Calculated properties

Calculations on interstitial H near the interface of amorphous SiO2 on amorphous InGaZnO4 (model 2) (0.9 Å into the amorphous SiO2 from interface 2, bonded to 1 O at charge +1, bonded to 1 Zn at charge -1) with r2SCAN (remark: one site in one model; one charge is only metastable; its depth differs with its charge; the same calculation in HSE06 missed its lab check) yield an E(+1/0) − E_V, with E_V of amorphous InGaZnO4 of 4.07 eV and an E(+1/-1) − E_V, with E_V of amorphous InGaZnO4 of 2.43 eV. Calculations on Al_Ga + F near the interface of amorphous Al2O3 on amorphous InGaZnO4 (d_int = 2.2 Å (in a-InGaZnO4, from interface #1)) with HISS (remark: one site in one model; a metastable level in HSE06; the same calculation in HSE06 missed its lab check) yield an E(+1/0) − E_V, with E_V of amorphous InGaZnO4 of 2.00 eV.